Simulation summary

When KGaSiS4 (I-4, #82) is calculated with DFT (PBEsol) (remark: without LO-TO splitting), the top zone-centre optical mode is 504 cm^-1. We ran MACE-MPA-0 (machine-learned potential) on Fe3CoPt2Ni2 (Pmmm) (remark: without LO-TO splitting) and found that its top zone-centre optical mode is 227 cm^-1. We ran MACE-MPA-0 (machine-learned potential) on BeHg2Se2Te (P3m1, #156) (remark: without LO-TO splitting) and found that its top zone-centre optical mode is 494 cm^-1. When Y4Hf3 intermetallic (I4/mmm, #139) is calculated with DFT (r2SCAN) (remark: without LO-TO splitting), the top zone-centre optical mode is 120 cm^-1. When Mg5CdS2Se4 (P1) is calculated with PET-MAD-S 1.6 (machine-learned potential) (remark: without LO-TO splitting), the top zone-centre optical mode is 337 cm^-1. We ran SevenNet-l3i5 (machine-learned potential) on calcium zirconium lead oxide (CaZrPb2O6) (F-43m, #216) (remark: without LO-TO splitting) and found that its top zone-centre optical mode is 796 cm^-1. When SrCd2Au2Al2 intermetallic (R-3m, #166) is calculated with hybrid DFT (HSE06) (remark: without LO-TO splitting), the top zone-centre optical mode is 267 cm^-1. We ran PET-OMat-S (machine-learned potential) on ordered Hf0.5Ti2.5C2 (P3m1, #156) (remark: without LO-TO splitting) and found that its top zone-centre optical mode is 641 cm^-1. We ran MACE-MPA-0 (machine-learned potential) on rubidium copper arsenide (Rb5CuAs2) (R-3m, #166) (remark: without LO-TO splitting) and found that its top zone-centre optical mode is 251 cm^-1. We ran SevenNet-l3i5 (machine-learned potential) on Y8Au intermetallic (P-62m, #189) (remark: without LO-TO splitting) and found that its top zone-centre optical mode is 124 cm^-1. When MgZrPdHg intermetallic (F-43m, #216) is calculated with PET-OMat-S (machine-learned potential) (remark: without LO-TO splitting), the top zone-centre optical mode is 223 cm^-1. We ran HSE06+D3(BJ) on C4H3BrN2 (P21/c, #14) (at 1 gigapascals) (remark: without LO-TO splitting) and found that its top zone-centre optical mode is 3206 cm^-1.